{"compound": "TaCu2In", "space_group": "Fm-3m", "method": "DFT (LDA)", "electronic DOS in a window of about ±0.2 eV centered on the Fermi energy [states/eV per atom]": 0.498, "mean Fermi velocity ⟨vF⟩ [10⁵ m/s]": 3.530}
{"compound": "Ga2Al2N3P", "space_group": "P3m1", "method": "DFT-r2SCAN", "electronic DOS in a window of about ±0.2 eV centered on the Fermi energy [states/eV per atom]": 0.038}
{"compound": "ScHfIrPd", "space_group": "F-43m, cubic", "method": "BLYP+SOC", "electronic DOS in a window of about ±0.2 eV centered on the Fermi energy [states/eV per atom]": 0.716, "mean Fermi velocity ⟨vF⟩ [10⁵ m/s]": 3.987}
{"compound": "LaNiGe2Si", "space_group": "I4mm, tetragonal", "method": "r2SCAN+rVV10", "electronic DOS in a window of about ±0.2 eV centered on the Fermi energy [states/eV per atom]": 0.229, "unscreened plasma energy averaged over polarisation directions [eV]": 4.705, "ωp (basal plane) [eV]": 5.438, "c-axis unscreened plasma energy [eV]": 2.695, "orientationally averaged ρλ figure of merit [10⁻¹⁶ Ω m²]": 19.56, "in-plane ρ0 × λ (⊥ c) [10⁻¹⁶ Ω m²]": 15.14}
{"compound": "MgLaPt2P2", "space_group": "P-3m1, trigonal", "system": "fixed MgLaNi2P2 cell", "method": "HSEsol", "electronic DOS in a window of about ±0.2 eV centered on the Fermi energy [states/eV per atom]": 0.297}
{"compound": "TaNb2SiC4", "space_group": "P3m1, trigonal", "system": "at 4.5 GPa", "method": "r2SCAN+SOC", "electronic DOS in a window of about ±0.2 eV centered on the Fermi energy [states/eV per atom]": 0.397}
{"compound": "NiAu3", "space_group": "I4/mmm, tetragonal", "method": "DFT (LDA)", "electronic DOS in a window of about ±0.2 eV centered on the Fermi energy [states/eV per atom]": 0.522, "mean Fermi velocity ⟨vF⟩ [10⁵ m/s]": 6.026}
{"compound": "La2Ag3Zn", "space_group": "Cm, monoclinic", "method": "DFT-HSE06", "electronic DOS in a window of about ±0.2 eV centered on the Fermi energy [states/eV per atom]": 0.670}
{"compound": "VNi", "space_group": "P21/m, monoclinic", "method": "DFT (LDA)", "electronic DOS in a window of about ±0.2 eV centered on the Fermi energy [states/eV per atom]": 1.194, "mean Fermi velocity ⟨vF⟩ [10⁵ m/s]": 2.583}
{"compound": "Hf2NSe", "space_group": "P63/mmc, hexagonal", "method": "DFT-r2SCAN", "electronic DOS in a window of about ±0.2 eV centered on the Fermi energy [states/eV per atom]": 0.393}
{"compound": "Zr2VN3", "space_group": "Amm2, orthorhombic", "method": "DFT-r2SCAN", "electronic DOS in a window of about ±0.2 eV centered on the Fermi energy [states/eV per atom]": 0.500, "unscreened plasma energy averaged over polarisation directions [eV]": 3.068, "orientationally averaged ρλ figure of merit [10⁻¹⁶ Ω m²]": 17.74}
{"compound": "Ti2Si", "space_group": "I4/mcm, tetragonal", "method": "DFT-r2SCAN", "electronic DOS in a window of about ±0.2 eV centered on the Fermi energy [states/eV per atom]": 0.444, "unscreened plasma energy averaged over polarisation directions [eV]": 3.131, "ωp (basal plane) [eV]": 2.579, "c-axis unscreened plasma energy [eV]": 4.014, "orientationally averaged ρλ figure of merit [10⁻¹⁶ Ω m²]": 19.80, "in-plane ρ0 × λ (⊥ c) [10⁻¹⁶ Ω m²]": 28.20}
{"compound": "hcp silver", "system": "shear strain of +0.75% between the [11-20] and [0001] directions", "method": "TPSS", "electronic DOS in a window of about ±0.2 eV centered on the Fermi energy [states/eV per atom]": 0.281, "mean Fermi velocity ⟨vF⟩ [10⁵ m/s]": 13.51}
{"compound": "Sn3S3Se2Te", "space_group": "P3m1, trigonal", "method": "r2SCAN+rVV10", "electronic DOS in a window of about ±0.2 eV centered on the Fermi energy [states/eV per atom]": 0.135, "arithmetic mean of the Voigt and Reuss shear moduli [GPa]": 17.19, "isotropic Young's modulus in the Voigt–Reuss–Hill (VRH) scheme [GPa]": 43.85, "elastic tensor component C11 [GPa]": 100.9, "elastic tensor component C12 [GPa]": 37.48, "elastic tensor component C13 [GPa]": 13.42}
{"compound": "vanadium diboride", "space_group": "R-3m, rhombohedral", "method": "HSE12s+SOC", "electronic DOS in a window of about ±0.2 eV centered on the Fermi energy [states/eV per atom]": 0.123}
{"compound": "In2AlNAs2", "space_group": "P3m1, trigonal", "method": "HSEsol", "electronic DOS in a window of about ±0.2 eV centered on the Fermi energy [states/eV per atom]": 0.066, "arithmetic mean of the Voigt and Reuss shear moduli [GPa]": 32.83, "isotropic Young's modulus in the Voigt–Reuss–Hill (VRH) scheme [GPa]": 87.04, "elastic tensor component C11 [GPa]": 127.2, "elastic tensor component C12 [GPa]": 59.38, "elastic tensor component C13 [GPa]": 52.04}
{"compound": "Mo3Zn", "space_group": "Pm-3n, cubic", "method": "DFT-r2SCAN", "remark": "doubtful: the average over energy may be far from the value at the Fermi level itself, and can even change the other way", "electronic DOS in a window of about ±0.2 eV centered on the Fermi energy [states/eV per atom]": 0.610}
{"compound": "Fe3PtPd2", "space_group": "Cmmm", "method": "DFT (LDA)", "electronic DOS in a window of about ±0.2 eV centered on the Fermi energy [states/eV per atom]": 0.702, "electron spin polarization in an energy window around EF [%]": -42.51, "maximum spin magnetic moment on a single atom [μ_B]": 2.788}
{"compound": "SrPt3Si2", "space_group": "P6/mmm", "method": "optB88-vdW", "remark": "doubtful", "electronic DOS in a window of about ±0.2 eV centered on the Fermi energy [states/eV per atom]": 0.552}
{"compound": "CdSn", "space_group": "Pm-3m, cubic", "method": "HSE03", "electronic DOS in a window of about ±0.2 eV centered on the Fermi energy [states/eV per atom]": 0.437}
{"compound": "CrHfWN3", "space_group": "P3m1, trigonal", "method": "DFT-HSE06", "electronic DOS in a window of about ±0.2 eV centered on the Fermi energy [states/eV per atom]": 0.371}
{"compound": "Zr2CuB2", "space_group": "Cmmm, orthorhombic", "method": "DFT-PBEsol", "electronic DOS in a window of about ±0.2 eV centered on the Fermi energy [states/eV per atom]": 0.486, "arithmetic mean of the Voigt and Reuss shear moduli [GPa]": 94.83, "isotropic Young's modulus in the Voigt–Reuss–Hill (VRH) scheme [GPa]": 239.8, "unscreened plasma energy averaged over polarisation directions [eV]": 4.172, "orientationally averaged ρλ figure of merit [10⁻¹⁶ Ω m²]": 13.04, "Poisson's ratio (Hill)": 0.264}
{"compound": "CrB-type YGe", "space_group": "Cmcm", "method": "DFT-HSE06", "electronic DOS in a window of about ±0.2 eV centered on the Fermi energy [states/eV per atom]": 0.391, "mean Fermi velocity ⟨vF⟩ [10⁵ m/s]": 5.771}
{"compound": "Ti3Pt", "space_group": "Pm-3n", "system": "+3% shear strain between [001] and [110]", "method": "TM", "electronic DOS in a window of about ±0.2 eV centered on the Fermi energy [states/eV per atom]": 1.214, "ΔE vs. the undeformed cell [meV per atom]": 2.236, "shear stress [GPa]": 1.648}
{"compound": "Sn6SiC", "space_group": "P3m1, trigonal", "system": "-0.75% isotropic strain within the (0001) plane", "method": "DFT-PBEsol", "electronic DOS in a window of about ±0.2 eV centered on the Fermi energy [states/eV per atom]": 0.322, "ΔE vs. the undeformed cell [meV per atom]": 0.941, "mean biaxial stress (tension positive) [GPa]": -0.712}
{"compound": "YMn2Ga2C", "space_group": "P4/mmm, tetragonal", "system": "uniaxial strain ∥ [100]: -3%, transverse dimensions constant", "method": "DFT-r2SCAN", "electronic DOS in a window of about ±0.2 eV centered on the Fermi energy [states/eV per atom]": 0.372, "electron spin polarization in an energy window around EF [%]": 35.95, "maximum spin magnetic moment on a single atom [μ_B]": 2.806, "ΔE vs. the undeformed cell [meV per atom]": 10.89, "uniaxial stress σ (positive in tension) [GPa]": -7.989}
{"compound": "Cu2VS4", "space_group": "P-42m, tetragonal", "system": "+1.6% isotropic strain within the (001) plane", "method": "optB88-vdW", "electronic DOS in a window of about ±0.2 eV centered on the Fermi energy [states/eV per atom]": 0.802, "ΔE vs. the undeformed cell [meV per atom]": 3.256, "mean biaxial stress (tension positive) [GPa]": 1.433}
{"compound": "AuRhTe2", "space_group": "R-3m, rhombohedral", "method": "WC", "electronic DOS in a window of about ±0.2 eV centered on the Fermi energy [states/eV per atom]": 0.220, "mean Fermi velocity ⟨vF⟩ [10⁵ m/s]": 3.950}
{"compound": "Hf2Au3Li", "space_group": "P4mm, tetragonal", "system": "fixed Hf2Au3Cu cell", "method": "AM05", "electronic DOS in a window of about ±0.2 eV centered on the Fermi energy [states/eV per atom]": 0.535}
{"compound": "YScOSe2", "space_group": "P4/nmm, tetragonal", "method": "AM05", "electronic DOS in a window of about ±0.2 eV centered on the Fermi energy [states/eV per atom]": 0.215}
{"compound": "MoTi3C4", "space_group": "I4/mmm, tetragonal", "method": "rev-vdW-DF2", "electronic DOS in a window of about ±0.2 eV centered on the Fermi energy [states/eV per atom]": 0.304}
{"compound": "Sn2Pb2CGe3", "space_group": "Pmm2, orthorhombic", "method": "TASK", "electronic DOS in a window of about ±0.2 eV centered on the Fermi energy [states/eV per atom]": 0.132}